Simulation summary

When the (11-20) surface of Ta2NbVN4 (P-6m2) (5.8 Å film) is calculated with DFT (r2SCAN), the nearest-neighbor distance averaged over all atoms is 2.061 Å, the height difference between the highest and lowest nuclei in the film is 4.286 Å and the minimum atomic pair distance r_min is 1.958 Å. When the (10-10) face of Co3Mn2Ge (P-3m1) (slab thickness = 10.4 Å) is calculated with DFT (PBEsol), the nearest-neighbor distance averaged over all atoms is 2.385 Å, the height difference between the highest and lowest nuclei in the film is 9.242 Å and the minimum atomic pair distance r_min is 2.231 Å. We ran hybrid DFT (HSE06) on the (110) face of BiAgSrBa (F-43m) (slab thickness = 11.5 Å) and found that its nearest-neighbor distance averaged over all atoms is 3.478 Å, its height difference between the highest and lowest nuclei in the film is 8.901 Å and its minimum atomic pair distance r_min is 3.381 Å. We ran DFT (r2SCAN) on the (010) face of Ga2AgSc2 (C2/m) (slab thickness = 6.3 Å) and found that its nearest-neighbor distance averaged over all atoms is 2.656 Å, its height difference between the highest and lowest nuclei in the film is 4.803 Å and its minimum atomic pair distance r_min is 2.508 Å. We ran DFT (PBEsol) on the (100) face of GaNi2V (I4/mmm) (slab thickness = 5.9 Å) and found that its nearest-neighbor distance averaged over all atoms is 2.414 Å, its height difference between the highest and lowest nuclei in the film is 4.038 Å and its minimum atomic pair distance r_min is 2.370 Å. We ran hybrid DFT (HSE06) on the (010) face of NiSrF4 (Cmc2_1) (slab thickness = 14.3 Å) (remark: not the ground state) and found that its nearest-neighbor distance averaged over all atoms is 2.068 Å, its height difference between the highest and lowest nuclei in the film is 13.09 Å and its minimum atomic pair distance r_min is 1.957 Å. We ran DFT (PBEsol) on the (010) face of PtSeTe (P2_1/m) (slab thickness = 7.8 Å) and found that its nearest-neighbor distance averaged over all atoms is 2.491 Å, its height difference between the highest and lowest nuclei in the film is 6.051 Å and its minimum atomic pair distance r_min is 2.383 Å. We ran DFT (r2SCAN) on the (10-10) face of Zn4Au3Rh2 (P-3m1) (slab thickness = 3.7 Å) and found that its nearest-neighbor distance averaged over all atoms is 2.529 Å, its height difference between the highest and lowest nuclei in the film is 2.861 Å and its minimum atomic pair distance r_min is 2.415 Å. We ran DFT (r2SCAN) on the (10-10) face of Ga3RhSc3Si2 (P-62m) (slab thickness = 22.6 Å) and found that its nearest-neighbor distance averaged over all atoms is 2.594 Å, its height difference between the highest and lowest nuclei in the film is 21.46 Å and its minimum atomic pair distance r_min is 2.508 Å. When the (100) face of orthorhombic perovskite lanthanum yttrium oxide (slab thickness = 9.1 Å) is calculated with hybrid DFT (HSE06), the nearest-neighbor distance averaged over all atoms is 2.222 Å, the height difference between the highest and lowest nuclei in the film is 7.643 Å and the minimum atomic pair distance r_min is 2.117 Å. When the (110) surface of SnSe (I4/m) (12.1 Å film) is calculated with hybrid DFT (HSE06), the nearest-neighbor distance averaged over all atoms is 2.709 Å, the height difference between the highest and lowest nuclei in the film is 11.74 Å and the minimum atomic pair distance r_min is 2.703 Å. When the (10-10) face of Pd5Mo (P-62m) (slab thickness = 4.1 Å) is calculated with DFT (r2SCAN), the nearest-neighbor distance averaged over all atoms is 2.726 Å, the height difference between the highest and lowest nuclei in the film is 2.743 Å and the minimum atomic pair distance r_min is 2.718 Å.